Computed values

Task: estimate the rev-vdW-DF2 result for Ni(CH3N(CH3)CH2CHN(CH3)CH3)Cl2 adsorbed on Ni/Si-terminated NiSi(010) (axes b < a < c) (remark: this method missed its lab check; some starts fell apart, so it may be short-lived).
Answer: formation energy E_f with respect to solid nickel and gaseous CH4, NH3, HCl and H2 2.45 eV

Task: estimate the r2SCAN result for extra O atom at an interstitial site near the SiO2/Si3N4 interface (1.4 Å into amorphous Si3N4 from interface 2, bonded to 2 Si at charge +2 and to 2 Si at charge -2, E_F at the VBM of amorphous Si3N4, O2 molecule reference) (remark: one site in one model; includes a wider rearrangement of the stack; its depth differs with its charge; not checked against measurements).
Answer: formation energy of the defect with charge q = +1 -0.37 eV